Calculated properties

r²SCAN+D3(BJ) run on Sb₆SSe₃Te₅ in Cm, no. 8, 2D form, 1-layer finished: cleavage energy = 0.31 J m-2
DFT (PBEsol) run on V2Ru3 in I4/mmm, neutral Ru vacancy (4-fold site), 25-atom cell, V-rich finished: energy of formation = 1.16 eV
CHGNet 0.3.0 (machine-learned potential) run on CuPt₄ in I4/m, no. 87 finished: V/N = 15.0 Å³ per atom
r²SCAN+rVV10 run on NiNaO₂ in Pmmn, no. 59, (010) surface plane, slab thickness = 9.0 Å finished: theoretical direct band gap = 0.402 eV
mTASK run on ScNi2P2 in I4/mmm, (100) surface, 5.6 Å film finished: work function Φ = 3.85 eV
DFT (PBEsol) run on Sn₃Ga₂InAg₂ in C222, no. 21 finished: heat of formation = 0.05 eV/atom
DFT (PBEsol) run on CoIr in P6̄m2, no. 187 finished: V/N = 12.5 Å³ per atom
SevenNet-0 (machine-learned potential) run on Ni₄ZrHf₂Si₄ in C2/m, no. 12, neutral native Si interstitial, 33-atom host supercell, chemical potentials taken from the elemental phases finished: energy of formation = 1.42 eV